DFT results

Calculations on RhPdAs (F-43m) with PBEsol yield a ρ_calc of 10.01 g cm⁻³, an avg. NN distance rNN of 2.484 angstrom, a length of lattice vector a of 5.736 angstrom and an average of the 4 shortest interatomic distances from the Pd site of 2.484 angstrom. With PBE0@PBE, we obtain for LiKSe (P4/nmm, #129) a calculated band gap of 4.32 eV.